Simulation summary

Calculations on Al<sub>5</sub>FeTi<sub>4</sub> [P4/mmm] with MN15-L yield a theoretical energy gap of 0.00 eV. With CHGNet 0.3.0 (machine-learned potential), we obtain for UCoBa<sub>2</sub>O<sub>6</sub> [Fm-3m] a cell volume per atom of 15.1 Å³ per atom. With DFT-HSE06, we obtain for Sn<sub>2</sub>H<sub>2</sub>Cl<sub>4</sub> [P2<sub>1</sub>/c] (+2% biaxial strain in (001), no Poisson relaxation) a theoretical E<sub>g</sub>^dir of 4.405 eV. Calculations on BiTiO<sub>3</sub> [Pm-3m] with DFT-PBEsol yield a ΔH<sub>f</sub> of -2.06 eV atom⁻¹. With r2SCANh, we obtain for C6H2F4O2 [P21/c] a theoretical E<sub>g</sub>^dir of 4.104 eV. With DFT-r2SCAN, we obtain for ZrSrSb [I4/mmm] a cell volume per atom of 29.8 Å³ per atom. With DFT-HSE06, we obtain for GaPdSc [P-6m2] a theoretical energy gap of 0.00 eV. With DFT (LDA), we obtain for C<sub>2</sub>H<sub>7</sub>N<sub>3</sub>Se<sub>2</sub> [P-1] (remark: doubtful: it includes the strain energy of another functional's geometry) a ΔH<sub>f</sub> of -0.13 eV atom⁻¹. With DFT-HSE06, we obtain for ZrPt6Ag [P4/mmm] a theoretical energy gap of 0.00 eV. Calculations on AlB2-type YB<sub>2</sub> [P6/mmm] with PET-OMat-S (machine-learned potential) yield a modulus of rigidity (Hill average) of 147.3 GPa, an E<sub>VRH</sub> of 332.8 GPa, an elastic stiffness constant C<sub>11</sub> of 333.2 GPa, an elastic stiffness constant C<sub>12</sub> of 36.01 GPa, an elastic stiffness constant C<sub>13</sub> of 73.59 GPa and an elastic stiffness constant C<sub>33</sub> of 315.4 GPa. Calculations on ScBiCl<sub>6</sub> [R-3] with DFT-HSE06 yield an elastic stiffness constant C<sub>33</sub> of 43.84 GPa, an elastic stiffness constant C<sub>44</sub> of 22.49 GPa, a Voigt-Reuss-Hill Poisson ratio ν<sub>VRH</sub> of 0.187, a longitudinal wave velocity of the polycrystalline aggregate of 3.332 km s⁻¹, a transverse sound velocity v<sub>t</sub> of the polycrystalline aggregate of 2.067 km s⁻¹ and a θ<sub>D</sub> from elastic constants of 225.2 K. Calculations on Sc3InN4 [C2/c] (-1.5% biaxial strain in the (001) plane) with DFT-r2SCAN yield an a of 10.95 Å, a length of lattice vector b of 6.343 Å, a c-axis lattice parameter of 5.604 Å, a density of 5.516 g/cm3, an average distance from each atom to its closest neighbor of 2.215 Å and a minimum first-shell distance around N of 2.190 Å. Calculations on FeTi<sub>3</sub>Te<sub>6</sub> [R-3] with PET-OMat-S (machine-learned potential) yield a frequency of the lowest Γ-point optical mode (negative values denote imaginary frequencies) of 68.10 1/cm. With DFT-r2SCAN, we obtain for Al<sub>4</sub>CuRu<sub>3</sub> [Pmmm] a R at 589 nm of 50.77 %, a real refractive index (589 nm) of 3.130, a 589 nm extinction coefficient of 2.894, a real refractive index (193 nm) of 2.458 and a 193 nm extinction coefficient of 1.603. Calculations on ordered CdSe<sub>0.125</sub>Te<sub>0.875</sub> [Pmm2] (lattice fixed to that of Hg<sub>8</sub>SeTe<sub>7</sub>) with DFT-HSE06 yield a theoretical energy gap of 1.34 eV. With DFT-r2SCAN, we obtain for Pt<sub>3</sub>PdSi<sub>4</sub> [Pm] a cell volume per atom of 15.0 Å³ per atom. Calculations on Bi<sub>2</sub>SnBa [Cmcm] (biaxial ε<sub>∥</sub> = +2%, (100) plane) with DFT-r2SCAN yield an electronic DOS in a window of about ±0.2 eV centered on the Fermi energy of 0.450 states/eV per atom, an energy relative to the unstrained structure of 2.604 meV per atom and an average in-plane stress (tensile positive) of 0.650 GPa. With DFT-PBEsol, we obtain for In<sub>2</sub>Ge<sub>2</sub>S<sub>7</sub> [C2/m] a theoretical energy gap of 0.00 eV. With DFT-PBEsol, we obtain for AlMg<sub>2</sub>NaSeS<sub>3</sub> [Cm] (+2% biaxial strain in (010), no Poisson relaxation) an average electron effective mass of 0.25 m0. With DFT-r2SCAN, we obtain for CaSr<sub>2</sub>BaS<sub>4</sub> [Cmmm] a theoretical energy gap of 2.66 eV. With optB88-vdW, we obtain for Ag<sub>2</sub>CoLa<sub>4</sub> [C2/m] (at 6 gigapascals) an electronic DOS in a window of about ±0.2 eV centered on the Fermi energy of 0.922 states/eV per atom. With r2SCAN0, we obtain for Ti<sub>2</sub>CaO<sub>5</sub> [P-1] (lattice fixed to that of CaGe<sub>2</sub>O<sub>5</sub>) a theoretical E<sub>g</sub>^dir of 5.772 eV and a median photon energy hν for optical transitions of 10.07 eV. With DFT-HSE06, we obtain for Sc3TiSn2N2 [P3m1] (-0.8% biaxial strain in the (0001) plane) an electronic DOS in a window of about ±0.2 eV centered on the Fermi energy of 0.299 states/eV per atom, an energy relative to the unstrained structure of 1.939 meV per atom and an average in-plane stress (tensile positive) of -2.473 GPa. Calculations on PtCoNi4 [Pmmm] with SCAN+rVV10 yield a net spin moment of 0.88 Bohr magnetons per atom.